First-principles data

Task: estimate the r2SCAN+rVV10 result for LaCd(110) on top of TaB(010).
Answer: work of separation 3.63 J/m2, shortest interfacial contact distance 2.78 Å and work function difference (film minus the substrate) -1.22 eV

Task: estimate the r2SCAN+rVV10 result for Pt$_{2}$Si(101) on top of MoO$_{3}$(100) (remark: this method failed a lab check: work of separation).
Answer: work of separation 0.66 J/m2